Computed values

crystal, functional, log10 of the specific contact resistivity in Ω·cm²
"a-Ti0.50Si0.50/Si interface model 14 with P_Si in plane 3 (site 4, 4 Si in the first shell)", a tunnelling model on HSE06 with spin–orbit coupling, -9.22
"a-Ti0.33Si0.67/Si interface model 2 with In_Si in plane 3 (site 1, 4 Si in the first shell)", a tunnelling model on HSE06 with spin–orbit coupling, -9.14